Simulation summary

near-interfacial O_i defect in a heterostructure of HfO₂/SiO₂ on Si₀.₅Ge₀.₅(001) epitaxially strained to Si, interface 1 (upper Si₀.₅Ge₀.₅(001) against SiO₂) + 0.8 Å into a-SiO₂, 2 Si bonds at charge 0, 2 Si bonds at charge -2 / r²SCAN (remark: one site in one model; includes a wider rearrangement of the stack; its rebonding leaves an atom further out short of a bond; not converged with the cell's size; its depth differs with its charge; the same calculation in HSE06 missed its lab check) / effective electron correlation energy, U_eff, of the defect in charge state -1 0.20 eV